- SnAlPr (#109), biaxial ε_∥ = -1.5%, (001) plane: SevenNet-0 (machine-learned potential) volume 25.9 Å³ per atom